Compound; Symmetry; Case; Functional; ¹⁴N isotropic hyperfine coupling constant [MHz]; Dipolar hyperfine coupling T of ¹⁴N (A∥ = A_iso + 2T) [MHz]; Quadrupolar coupling constant C_Q for nitrogen-14 [MHz]; Quadrupolar asymmetry parameter η_Q; net unpaired spin inside the atomic Voronoi polyhedron [electrons]; PAW-sphere s spin population of the atom [electrons]
wurtzite aluminum nitride; P6_3mc; B–Sc defect pair (B_Al–Sc_Al), charge -1, spin 1/2, about C1 symmetry, nucleus: N with 4 Al at 1.88 to 1.93 Å, 3.54 Å from the atom with the most spin; HSE; 33.8; 1.54; 0.28; 0.62; 0.060; 0.011